Computed values

RPBE//rev-vdW-DF2 predicts that the reaction chd* → cyclo[CH2CHCHCHCHCH]* + H* on Ru(0001) (chd: 1,3-cyclohexadiene) has a forward activation barrier from the adsorbed reactant of 0.10 eV and an apparent activation energy relative to the gas-phase reactant of -0.62 eV.